Simulation summary

FeNi₃Pt (#63)
functional: GGA-PBEsol
energy of formation: -0.1 eV per atom

PbS (#63)
functional: mBEEF
mean electron mass: 0.25 electron masses
experiment: PbS (halite, Fm-3m): electron mass = 0.16 m_e (density-of-states)